rhombohedral Cl6 Li2 Rb1 Y1 [R-3, no. 148], on the lattice of RbLi2BiCl6; GGA-PBEsol; calculated minimum direct band gap: 5.336 eV
LiLa2AgO2Se2 [P-4m2], on the lattice of LiLa2AgO2S2; r²SCAN; calculated minimum direct band gap: 2.649 eV